Within LDA, MnCo2CuN (space group P4/mmm) (remark: doubtful) is found to have a formation energy of -0.20 eV atom⁻¹.
Ta5Nb (space group P4/mmm) was studied in PBEsol, where its N(E) within ~0.2 eV of EF equals 1.377 states/eV per atom.